crystal  case  method  S–O bond length at the defect [Å]
zincite (zinc monoxide)  Cu on the Zn site paired with S on the O site (Cu_Zn–S_O), charge +2, C1 symmetry  HSE06 at r2SCAN's lattice  1.648